Calculated properties

Calculations on nickel(II) carbonate (NiCO3) (R-3c, #167) (alternating spin-up and spin-down (0001) planes) with GGA-PBE yield a theoretical density of 4.277 g cm⁻³ and a mean nearest-neighbour distance of 1.454 angstrom. In the lab, NiCO3 (calcite type, R-3c) shows a density of 4.3886 g/cm³ (299 K, X-ray).
Calculations on In3Ga2AlAs6 (C222) with HSE06+D3(BJ)-ATM yield a theoretical direct gap Eg,dir of 0.962 eV.